Calculated properties

Q: What does r2SCAN give for CaEuPd4Tl2 [P-6m2]?
A: The bulk resistivity times mean free path along the axis where the product is largest is 33.2 ×10⁻¹⁶ Ω m² and the degree of spin polarization of the current is -23 %.

Task: estimate the r2SCAN result for Ag3Au12Al [P4/mmm].
Answer: bulk resistivity times mean free path along the axis where the product is largest 12.3 ×10⁻¹⁶ Ω m²